* Mn4Rh4Co3IrSi4 (space group P-43m): DFT (PBEsol) density of states within about 0.4 eV of the Fermi energy 0.463 states/eV per atom, spin polarization P close to the Fermi level 12.23 %, highest spin moment of any atom 3.378 Bohr magnetons, excess enthalpy over a mechanical mixture of F-43m MnRhCoSi and F-43m MnRhIrSi 0.628 meV atom⁻¹
* Ti₄NiC₂ (space group Cmcm), Fe(Ni), 1 in every 6 substituted: r2SCAN meta-GGA density of states within about 0.4 eV of the Fermi energy 0.534 states/eV per atom
* Sr₂Ti₂Bi₂OF₂ (space group Fmmm), Sb(Bi), 1 in every 8 substituted: DFT (PBEsol) (remark: doubtful: it relaxed to a cell whose proportions differ from the given one's by over 8%) density of states within about 0.4 eV of the Fermi energy 0.341 states/eV per atom
* hexagonal close-packed Al, Ge(Al), 3.12% Ge doping: DFT (PBEsol) density of states within about 0.4 eV of the Fermi energy 0.415 states/eV per atom
* ScCu₅ (space group P6/mmm), Ag(Cu) (6-fold site), 1 in every 30 substituted: DFT (PBEsol) density of states within about 0.4 eV of the Fermi energy 0.578 states/eV per atom
* Cr₃Sn (space group Pm-3n): r²SCAN+rVV10 density of states within about 0.4 eV of the Fermi energy 0.886 states/eV per atom
* La₂Zn₄Al₃Si (space group P-4m2), Vac(Si)×, 40 atoms/cell: SG4 density of states within about 0.4 eV of the Fermi energy 0.328 states/eV per atom
* Ca₃InO (space group Pm-3m): TASK density of states within about 0.4 eV of the Fermi energy 0.469 states/eV per atom
* Ir₃Ni (space group P4/mmm): HSE06 hybrid DFT density of states within about 0.4 eV of the Fermi energy 0.658 states/eV per atom
* AlB2-type TiB2 (space group P6/mmm): optB88-vdW density of states within about 0.4 eV of the Fermi energy 0.147 states/eV per atom
* CaY₃Ni₈ (space group Cm), Co(Ni) (site 3 of 4), 1 in every 24 substituted: DFT (PBEsol) density of states within about 0.4 eV of the Fermi energy 0.812 states/eV per atom, spin polarization P close to the Fermi level -3.46 %, net spin magnetisation per cell 0.704 Bohr magnetons, highest spin moment of any atom 0.407 Bohr magnetons
* Y₂AgNi₃Ge₄ (space group C222), Si(Ge) (site 2 of 3), 1 in every 12 substituted: SCAN+rVV10 density of states within about 0.4 eV of the Fermi energy 0.439 states/eV per atom
* Sr₂PdAg₃Sb₄ (space group P-4m2): TASK density of states within about 0.4 eV of the Fermi energy 0.344 states/eV per atom
* KMo₆S₈ (space group R-3), Cl(S) (3-fold site), 1 in every 16 substituted: r²SCAN+D3(BJ)-ATM+SOC density of states within about 0.4 eV of the Fermi energy 0.530 states/eV per atom
* Ga₆N₅Sb (space group Pm), Vac(N)× (site 5 of 5), 24 atoms/cell: HSE06 hybrid DFT density of states within about 0.4 eV of the Fermi energy 0.070 states/eV per atom
* Hf₂Ge (space group I4/mcm): rev-vdW-DF2 density of states within about 0.4 eV of the Fermi energy 0.450 states/eV per atom
* CsCl-type ScZn: SCAN+rVV10 density of states within about 0.4 eV of the Fermi energy 0.737 states/eV per atom
* Sc4GaC2Sb (space group P-6m2), neutral Sb vacancy, 32-atom cell: DFT (PBEsol) density of states within about 0.4 eV of the Fermi energy 0.468 states/eV per atom
* La₄AsTe₇ (space group P-4m2), Teᵢ×, 24 atoms/cell: HSE03 (remark: doubtful) density of states within about 0.4 eV of the Fermi energy 0.247 states/eV per atom
* YZr₂Pd₉ (space group P4/mmm), Vac(Pd)× (site 2 of 4), 24 atoms/cell: vdW-DF-cx density of states within about 0.4 eV of the Fermi energy 0.150 states/eV per atom
* Fe₃Co₄NiB₄ (space group Amm2), Cu(Co) (next to 4 B, 2 Co and 9 Fe), 1 in every 12 substituted: DFT (PBEsol) density of states within about 0.4 eV of the Fermi energy 0.926 states/eV per atom, spin polarization P close to the Fermi level -32.86 %, net spin magnetisation per cell 25.1 Bohr magnetons, highest spin moment of any atom 1.845 Bohr magnetons
* MgAg₂AsS₄ (space group I-4), Vac(As)×, 32 atoms/cell: DFT (PBEsol) density of states within about 0.4 eV of the Fermi energy 0.331 states/eV per atom
* CaNiAgGe (space group P4/nmm), Ga(Ge), 1 in every 8 substituted: r2SCAN meta-GGA density of states within about 0.4 eV of the Fermi energy 0.569 states/eV per atom
* Y6GaBi2 (space group P31m), Lu substituting for Y (11-fold site), 1 in 18: AM05 density of states within about 0.4 eV of the Fermi energy 1.373 states/eV per atom